Simulation summary

| compound | method | breaking Al-F bond distance at the TS [angstrom] | transition-state imaginary-mode wavenumber with immobile slab atoms, sign dropped [cm^-1] | net Bader charge of the adsorbate at the transition state [e] | E_ZPE(TS) − E_ZPE(IS) [eV] |
|---|---|---|---|---|---|
| elementary step Al(C2H5)F* → Al(C2H5)* + F* at the Al/Ru-terminated (110) surface of RuAl | rev-vdW-DF2 | 2.81 | 55 | 0.24 | -0.01 |